Computed values

At the rev-vdW-DF2 level, the saddle-point configuration for an inward B hop at the W(110) surface (between the most stable adsorbed and absorbed (≤ 2.15 Å deep) states of B, at 1.8 atoms/nm²) shows a lower of the two B vibrational frequencies perpendicular to the path (host atoms fixed) of 357 cm⁻¹ and a B vib. freq. (fixed host, higher of 2 modes ⊥ to path) of 967 cm⁻¹.

At the rev-vdW-DF2 level, the transition state for diffusion of B into the Si/Ti-terminated C54-TiSi2(131) surface (axes a < b < c, 1.4 B atoms/nm², between its most stable site up to 2.15 Å deep and that 2.15 to 4.3 Å deep) (remark: the saddle leads to a state with a displaced host atom) shows a lower of the two B vibrational frequencies perpendicular to the path (host atoms fixed) of 492 cm⁻¹ and a B vib. freq. (fixed host, higher of 2 modes ⊥ to path) of 551 cm⁻¹.